{"formula": "O-covered Ir(111) (0.25 ML, fcc sites, 2×2)", "case": "surface Ir atom (bonded to O and 9 Ir, and to O of the adsorbate; 1.1 Å below the adsorbate-free surface's top heavy atom; one of 2 alike) beside reacted H2O2 (split into 2 × OH (on Ir)), 0.98 nm⁻² coverage", "xc": "r2SCAN ΔSCF on r2SCAN+rVV10 geometries", "remark": "other products may be lower", "core-level Ir 4f7/2 binding energy (from the Fermi level, calibrated to one measured line) [eV]": 61.12, "core-level Ir 4f7/2 binding-energy shift (relative to the substrate's own line) [eV]": 0.31, "initial-state part of the Ir 4f7/2 shift (relative to the substrate's own line) [eV]": 0.24, "final-state (screening) part of the Ir 4f7/2 shift (relative to the substrate's own line) [eV]": 0.07}
{"formula": "interstitial O at the coincidence interface of C54 TiSi2(001) with Ru(0001)", "case": "most stable site, one solute atom per 0.79 nm², matched at 1:3 surface cells, rotated by 29.9°, Ru strained by 2% and 1.4%, with a the shortest axis and c the longest", "xc": "r²SCAN", "remark": "an idealized interface, with no sites tried inside the Ru", "shortest O-Si distance from the solute [Å]": 1.78, "shortest O-Ti distance from the solute [Å]": 1.94, "Bader charge of the O solute [e]": -1.69, "Voronoi volume of the O solute [Å³]": 9.2}
{"formula": "the gas-phase reaction SnMe3(NEt2) → SnMe2(NEt2) + Me", "xc": "ωB97M(2)//PBE0-D3(BJ)", "bond dissociation enthalpy at 298 K [kJ/mol]": 285.3}
{"formula": "bare (111) face of copper", "case": "reaction PhNMe2 → C8H10N* + H* (by C-H scission; PhNMe2 = N,N-dimethylaniline), supercell area of 0.88 nm²", "xc": "RPBE//r2SCAN+rVV10", "remark": "not checked against measurements", "reaction energy (from the separated reactants to the adsorbed products, with the surface annealed) [eV]": 1.50}
{"formula": "the aqueous conversion of [Si(C6H6O7)(OH)2(H2O)] (trigonal bipyramidal, singlet, ligand bound by 1 alcohol O and 1 carboxyl O, protonated at carboxyl O ×2) to [Si(C6H6O7)(OH)2] (tetrahedral, singlet, ligand bound by 1 alcohol O and 1 carboxyl O, protonated at carboxyl O ×2)", "case": "balanced by liquid water; ligand, in any protonation state: citrate", "xc": "PBE0-D3(BJ)/SMD//B3LYP-D4 with no outer waters", "remark": "not checked against measurements", "standard Gibbs energy change at 25 °C [kJ/mol]": -15.9}
{"formula": "amorphous InGaZnO4 of low density (5.24 g/cm³)", "case": "Ga atom (neighbours O at 1.84, 1.88 and 1.88 Å; H at 1.63 Å; nearest metal In at 3.01 Å; 1.62 Å from the defect) at an O vacancy holding two H (charge +2; as one H on metal and a hydroxyl; the missing O was bonded to 1 In, 1 Ga and 1 Zn; nearest metals Ga at 1.6 Å, Zn at 2.0 Å, Zn at 3.0 Å, In at 3.0 Å and In at 3.6 Å)", "xc": "LAK ΔSCF on r2SCAN geometries", "remark": "not checked against measurements; a learned potential made the glass; without the cell's charged background, about 0.2 eV higher per unit of positive charge", "core-level Ga 2p binding-energy shift (relative to its element's mean in the defect-free film) [eV]": 0.35}
{"formula": "third transition state in the aqueous cleavage of the Si-Si bond of Si(SiH3)2(OH)-SiH3 (a cluster model of silicon) by NH2O⁻", "case": "3 further explicit waters, etchant at 1 mol/L, associative path; at this point: H transfer", "xc": "ωB97M-V/SMD//B3LYP-D4", "intrinsic atomic orbital charge on the central Si [e]": 1.01, "intrinsic atomic orbital charge on the leaving Si [e]": -0.04}
{"formula": "H_i near the a-Al2O3/a-InGa3Zn2O8 interface", "case": "0.6 Å from interface 1 in a-InGa3Zn2O8, bonded to 1 O for q = +1 and to 1 Zn for q = -1", "xc": "r²SCAN", "remark": "one site in one model; shallow levels aren't counted; its depth differs with its charge", "stable charge across the gap of amorphous InGa3Zn2O8 [e]": 1}
{"formula": "gas-phase dissociative ionization e⁻ + Ni(CO)(PMe3) → Ni(PMe3)⁺ + CO + 2 e⁻", "xc": "PBE0-D3(BJ)//ωB97X-D3(BJ)", "remark": "not checked against measurements; the double hybrid and the other functionals disagree", "thermochemical threshold energy at 0 K [eV]": 7.55}
{"formula": "α-cristobalite SiO2(101) with 4.9 single silanols per nm²", "case": "C atom (in C8H11O2Si; bonded to H and 2 C; one of 5 alike) of the adsorbed product of the step O-H* + SiPh(OMe)3 → O-SiPh(OMe)2* + MeOH, coverage 0.61 per nm²", "xc": "PBEsol ΔSCF on r2SCAN+rVV10 geometries", "remark": "its lab check passed, but had no case like this; the product may have lower forms", "core-level C 1s binding energy (from the vacuum level of the adsorbate-free surface, calibrated to one measured line) [eV]": 290.44}
{"formula": "vacancy-compensated antipolar Pbca-HfO2 (3.12 cation% Y, 3.12 cation% Sc, 1.56% of O sites vacant)", "case": "no applied stress, one SQS realization with cell contents Hf30YScO63", "xc": "PBEsol", "remark": "not checked against measurements", "energy relative to the polar Pca21 phase [meV per formula unit]": -12.4}
{"formula": "amorphous In-Ga oxide (In:Ga = 2:1)", "case": "In atom (bonded to 6 O at 2.05 to 2.59 Å), defect-free, quenched sample 2", "xc": "r2SCAN with semicore states", "remark": "such values missed their lab check, which had only other elements; a learned potential made the glass", "quadrupole coupling C_Q of ¹¹⁵In [MHz]": -206}
{"formula": "gaseous CF3Br⁻", "case": "doublet, anion of: bromotrifluoromethane", "xc": "ωB97X-D3(BJ)", "zero-point energy [eV]": 0.317, "lowest harmonic wavenumber [cm-1]": 75, "highest harmonic wavenumber [cm-1]": 1109}
{"formula": "interstitial O at the Al3Sc(111)/Ti(0001) coincidence interface", "case": "one solute atom per 0.87 nm², with Ti strained -1.6% and -1.6% to fit a 1:4 surface-cell match at 0° rotation", "xc": "PBEsol", "remark": "the same calculation in r2SCAN missed its lab check; an idealized interface, with no sites tried inside the Ti; the conductor would break within itself first", "Rice-Wang change in the work of separation per solute atom (negative if embrittling) (solute on the Al3Sc fracture surface) [eV]": 0.02}
{"formula": "α-aluminum oxide", "case": "(C_O–Ge_Al) defect complex, q = -1", "xc": "r²SCAN", "Bader charge of O (one atom 2.9 Å from the defect's centre) [e]": -1.58, "Bader charge of O (one atom 3.0 Å from the defect's centre) [e]": -1.69, "Bader charge of O (one atom 3.1 Å from the defect's centre) [e]": -1.69, "Bader charge of Al (one atom 3.2 Å from the defect's centre) [e]": 2.52, "Bader charge of O (one atom 3.4 Å from the defect's centre) [e]": -1.68, "Bader charge of O (one atom 3.5 Å from the defect's centre) [e]": -1.69}
{"formula": "gaseous SnCl(NH2)3", "case": "name: triamidochlorotin", "xc": "ωB97M-V//ωB97X-D3(BJ)", "remark": "not checked against measurements", "vertical ionization energy [eV]": 9.99, "adiabatic ionization energy [eV]": 8.87, "adiabatic electron affinity [eV]": 0.81, "anion vertical detachment energy [eV]": 2.39}
{"formula": "amorphous In-Ga oxide (In:Ga = 1:5)", "case": "O atom (bonded to 1 In and 2 Ga; 3.37 Å from the defect) at an O vacancy (charge +2; the missing O was bonded to 4 Ga; nearest metals Ga at 2.2 Å, Ga at 2.2 Å, Ga at 2.5 Å, Ga at 2.7 Å and Ga at 3.5 Å)", "xc": "LAK on r2SCAN geometries", "remark": "such values missed their lab check; a learned potential made the glass", "quadrupole coupling C_Q of ¹⁷O [MHz]": 6.63}
{"formula": "amorphous In2O3", "case": "In atom (bonded to 6 O; 2.65 Å from the defect) at interstitial H (charge -1; as a hydroxyl; nearest metals In at 2.6 Å, In at 2.7 Å, In at 2.7 Å, In at 3.2 Å and In at 3.2 Å)", "xc": "r²SCAN", "remark": "such values missed their lab check, which had only other elements; a learned potential made the glass; it may ionize in a larger cell; metals trap two of the electrons, and in HSE06 such forms are almost never as stable as charge +1; includes a lasting rearrangement of the glass", "quadrupole coupling C_Q of ¹¹⁵In [MHz]": -216, "field-gradient asymmetry η": 0.80}
{"formula": "t-Hf0.5Zr0.5O2 (space group P42/nmc) with 3.12% Ca on cation sites, 1.56% compensating V_O and 3.12% uncompensated V_O, each per O site", "case": "no applied stress, one SQS realization with cell contents Zr16Hf15CaO61", "xc": "PBEsol", "remark": "the same calculation in r2SCAN+rVV10 missed its lab check; the tetragonal cell is distorted, and is tetragonal only on average; functionals disagree widely; the atoms moved further after the cell was relaxed, which leaves some stress", "mean static permittivity (at fixed strain)": 58.9, "lowest principal static permittivity (at fixed strain)": 22.8, "middle principal static permittivity (at fixed strain)": 59.2, "highest principal static permittivity (at fixed strain)": 94.8}
{"formula": "silicon (100) surface in the 2×1 reconstruction with one hydrogen atom at each end of every dimer", "case": "etch step (*Si)2(*SiH)SnH + HCl(g) → (*Si)2SnHCl + *SiH2 (HCl breaking the Sn-Si dimer bond; Sn in place of the reacting Si atom), in-plane cell area of 1.18 nm²", "xc": "transition-state theory on HSE06-D3(BJ)//r2SCAN+rVV10", "remark": "r2SCAN+rVV10 missed its lab check on barriers", "log10 of the rate of crossing the barrier in s⁻¹ (from the gas at 1 Torr, per free site, 25 °C)": -15.2, "log10 of the rate of crossing the barrier in s⁻¹ (from the gas at 1 Torr, per free site, 250 °C)": -7.3, "log10 of the rate of crossing the barrier in s⁻¹ (from the gas at 1 Torr, per free site, 600 °C)": -2.9, "log10 of the rate constant of crossing the barrier in s⁻¹ (from the adsorbed state, 25 °C)": -9.2, "log10 of the rate constant of crossing the barrier in s⁻¹ (from the adsorbed state, 250 °C)": -0.3}
{"formula": "TaSi2", "sg": "P6222", "case": "Ag migration by the vacancy mechanism, on Ta's site, paired with a vacancy of Ta", "xc": "PBEsol on r2SCAN geometries", "remark": "the same calculation in r2SCAN missed its lab check; an upper bound; a lower path may be missing", "activation energy of diffusion at a fixed vacancy concentration [eV]": 5.40}
{"formula": "polar orthorhombic (Pca21) ZrO2 with Ge on 6.25% of the cation sites, with the dopants filling adjacent cation planes in turn, normal to the polar phase's c axis", "case": "stress-free, Zr30Ge2O64 cell, single domain, axis 1 the long one and 3 along the polarization as counted from fluorite", "xc": "r2SCAN+rVV10", "remark": "not checked against measurements", "piezoelectric constant e33 [C/m²]": -1.83, "piezoelectric constant e31 [C/m²]": -2.16, "piezoelectric constant e32 [C/m²]": -3.14, "piezoelectric constant e15 [C/m²]": -0.93, "piezoelectric constant e24 [C/m²]": 0.75}
{"formula": "Au2SrSi2", "sg": "I4/mmm, no. 139", "case": "at the r2SCAN equilibrium geometry", "xc": "HSE06 + Boltzmann transport with a constant relaxation time", "remark": "the same calculation in r2SCAN missed its lab check on Hall coefficients for a constant mean free path", "ordinary weak-field Hall coefficient at 295 K (negative if electron-like) (field along a) [×10⁻¹⁰ m³/C]": 0.149, "ordinary weak-field Hall coefficient at 295 K (negative if electron-like) (field along c) [×10⁻¹⁰ m³/C]": -0.252, "ordinary weak-field Hall coefficient at 295 K (negative if electron-like) (averaged over directions) [×10⁻¹⁰ m³/C]": 0.015}
{"formula": "bare TiN(100) surface", "case": "bis(ethylcyclopentadienyl)ruthenium adsorbed on a full inhibitor layer of thiophene (bound by thiophene → C4H3S* + ½ H2; 3.9 per nm²), supercell area of 1.78 nm²", "xc": "rev-vdW-DF2//r2SCAN+rVV10", "remark": "not checked against measurements", "molecular adsorption energy (negative if bound) [eV]": -0.80}